surface reaction CNH<sub>2</sub>(ads) → NH<sub>2</sub>(ads) + C(ads) on carbon-covered Rh(111) (4.0 C atoms/nm²), lateral cell area: 1.01 nm²
functional: optB88-vdW//rev-vdW-DF2
remark: the same calculation in rev-vdW-DF2 missed its lab check on clean surfaces' barriers; the layer rearranges into a higher form than its reference, and a lower one may exist
barrier height from the adsorbed reactant to the transition state: 1.96 eV
reverse activation energy relative to the separately adsorbed products: 1.04 eV
change in apparent activation energy relative to the clean surface, both measured from the gas phase: 0.37 eV

polar orthorhombic Hf<sub>0.5</sub>Zr<sub>0.5</sub>O<sub>2</sub> (space group Pca2_1) with 6.25% of the cations replaced by Sc and 6.25% by Ta, stress-free, one Hf<sub>14</sub>Zr<sub>14</sub>Sc<sub>2</sub>Ta<sub>2</sub>O<sub>64</sub> SQS, monodomain, 1 = long axis, 3 = polarization direction with fluorite as the nonpolar reference
functional: LDA
remark: not checked against measurements
elastic stiffness constant C<sub>11</sub>: 411 GPa
elastic stiffness constant C<sub>22</sub>: 403 GPa
elastic stiffness constant C<sub>33</sub>: 386 GPa
elastic stiffness constant C<sub>23</sub>: 136 GPa
elastic stiffness constant C<sub>13</sub>: 129 GPa
elastic stiffness constant C<sub>12</sub>: 166 GPa

model SiOCH: methylated a-SiO<sub>2</sub>, 2.8 Si-CH<sub>3</sub> nm⁻², 1.4 OH nm⁻², reaction C3H9Si* + H2 → C3H10Si + H* at a full inhibitor layer of hexamethyldisilazane (bound by SiMe3(NHSiMe3) + H* → SiC3H9* + SiC3H11N; 0.7 per nm²), cell footprint 1.45 nm², gas pressure set to 10 Pa
functional: transition-state theory on rev-vdW-DF2//r2SCAN+rVV10
remark: r2SCAN+rVV10 missed its lab check on layers' densities and losses; one patch of a glass that a learned potential made; the slab may have a lower form
Arrhenius activation energy for reaction from the adsorbed state (250 °C): 2.54 eV
common logarithm of the forward reaction rate coefficient (per second, from the adsorbed state) at 250 °C: -14.0
log10 of the back-reaction rate constant in s⁻¹ at 250 °C: -2.6
Arrhenius activation energy for desorption of the gaseous product at 250 °C: 0.34 eV
log10 of the rate coefficient for desorption of the gaseous product in s⁻¹ at 250 °C: 12.4
log10 of the reactive sticking coefficient at 250 °C: -27.0

gas-phase reaction Al(C2H5)2(acac) → Al(C2H5)2 + acac, acac: acetylacetonate
functional: a collision-limit estimate on PBE0-D3(BJ) with Lindemann falloff
remark: not checked against measurements
log10(k<sub>max</sub> / s⁻¹) at 300 °C in 100 Pa N<sub>2</sub>, with k<sub>max</sub> an upper bound on the rate constant: -29.2

zinc-blende GaAs (F-43m), interstitial C, charge 0, spin 1, about Cs symmetry, nucleus: Ga with 4 As at 2.41 to 2.44 Å, 3.52 Å from the atom with the most spin, mean of 2 alike
functional: DD-PBE0 on HSE06 geometries
spin-up minus spin-down electron count in the atom's Voronoi cell: 0.047 electrons

Os + Au system (two neutral atoms in free space), lowest electronic state found, classical scattering, repulsive part of the potential, vs. center-of-mass energy
functional: scalar-relativistic ωB97M-V
remark: not checked against measurements
diffusion cross section at 100 eV: 5.56 Å²
diffusion cross section at 300 eV: 3.73 Å²
diffusion cross section at 1000 eV: 2.26 Å²
diffusion cross section at 3000 eV: 1.33 Å²

amorphous-phase InGaZnO<sub>4</sub>, O atom (neighbours Ga at 1.91 Å (which has 4 O), Zn at 2.09 Å (5 O), Zn at 2.12 Å (4 O), In at 2.17 Å (5 O); 2.63 Å from the defect) at an O vacancy holding one H (charge +1; as H on metal; the missing O was bonded to 2 In and 2 Zn; nearest metals In at 2.0 Å, Zn at 2.2 Å, Zn at 2.2 Å, In at 2.6 Å and Zn at 3.2 Å)
functional: LAK ΔSCF on r2SCAN geometries
remark: not checked against measurements; a learned potential made the glass; without the cell's charged background, about 0.2 eV higher per unit of positive charge
XPS chemical shift ΔE<sub>b</sub> of the O 1s level relative to its mean in the defect-free film: 0.47 eV

Al(CH<sub>3</sub>CH(CH<sub>2</sub>)CH<sub>3</sub>)(CH<sub>2</sub>CHCH<sub>2</sub>) on the Al/Co-terminated CoAl(110) surface
functional: RPBE//rev-vdW-DF2
remark: the same calculation in rev-vdW-DF2 missed its lab check
formation energy w.r.t. Al(s) + CH<sub>4</sub>(g) + H<sub>2</sub>(g): 5.32 eV

bare (10-10) surface of GaN, etch step NF3(g) → 3 F (each on 1 Ga) + N (on 1 N), which frees N2 (NF3 breaking its N-F bond), 0.99 nm² slab model
functional: HSE06-D3(BJ)//r2SCAN+rVV10
remark: not checked against measurements
E<sub>ads</sub> = E(surface + reactant) − E(surface) − E(reactant): -0.32 eV
reaction energy ΔE<sub>r</sub> (product relative to isolated reactants): -8.06 eV

gas-phase electron–WS<sub>3</sub> collision process yielding the WS<sub>2</sub>⁺ fragment ion, a neutral S atom and 2 free electrons
functional: PBE0-D3(BJ)//ωB97X-D3(BJ)
remark: not checked against measurements
thermochemical threshold at 0 K: 12.81 eV

surface reaction CHCHCHCHC_ads → CHCCHCHC_ads + H_ads on single-crystal Ni(111)
functional: harmonic transition-state theory on optB88-vdW//rev-vdW-DF2
remark: the same calculation in rev-vdW-DF2 missed its lab check on barriers
lg(k<sub>fwd</sub>/s⁻¹) at 200 °C: 6.6
lg(k<sub>fwd</sub>/s⁻¹) at 300 °C: 7.8
lg(k<sub>fwd</sub>/s⁻¹) at 400 °C: 8.7
log10 of the reverse rate constant in s⁻¹ at 300 °C, per site at unit coverages: 4.5

amorphous HfO2 on amorphous SiO2, O atom (bonded to 1 Si at 1.61 Å and 1 Hf at 1.94 Å with an angle of 135°; 2.8 Å from the defect's centre; 0.4 Å into the amorphous SiO2 from the interface) at an O vacancy (charge 0; 0.3 Å into the amorphous HfO2 from the interface) in a stack
functional: HSE06
remark: one small model of the interface
oxygen partial atomic charge (IAO scheme, ground state): -0.84 e

Mg + Mn system (two neutral atoms in free space), lowest-lying state found, measured from the free-atom dissociation limit
functional: scalar-relativistic CCSD(T)
remark: not checked against measurements; less sure, as one determinant describes the pair poorly
pair potential V(r) at r = 1.8 Å: 4.832 eV
pair potential V(r) at r = 2 Å: 3.091 eV
pair potential V(r) at r = 2.2 Å: 1.940 eV
pair potential V(r) at r = 2.4 Å: 1.077 eV

aluminium arsenide (AlAs), H at an interstitial site, charge +1, Cs but nearly C3v symmetry, local vibrational mode: the 4th highest of 6, in a phonon gap
functional: r²SCAN
KE(defect H)/KE(mode): 0.40
squared amplitude of the normalised mass-weighted eigenvector on one Al atom at a distance of 1.82 Å from the defect H: 0.27
squared amplitude of the normalised mass-weighted eigenvector on one As atom at a distance of 1.54 Å from the defect H: 0.09
fractional contribution of a nearby aluminum atom to the kinetic energy of the mode (greater of 2 such contributions): 0.03
fractional contribution of a nearby aluminum atom to the kinetic energy of the mode (lesser of 2 such contributions): 0.03
angle between ⟨110⟩ and the displacement of the defect H atom: 11 degrees

(01-12)-oriented InF<sub>3</sub> surface, reaction In(HCOO)* + 2 F* → In vacancy + InF2(HCOO)(g) at a top In atom (originally bonded to 6 F), A = 1.17 nm² per surface cell
functional: r2SCAN+rVV10
remark: not checked against measurements
energy required for desorption of the etch product: 5.08 eV

polar orthorhombic HfO<sub>2</sub> (space group Pca2_1) with 6.25% of the cations replaced by Y and 6.25% by Nb, 0 GPa, Hf<sub>28</sub>Y<sub>2</sub>Nb<sub>2</sub>O<sub>64</sub> quasirandom supercell, single configuration
functional: r2SCAN+rVV10
remark: not checked against measurements
average ion-clamped dielectric constant ε<sub>∞</sub>: 4.81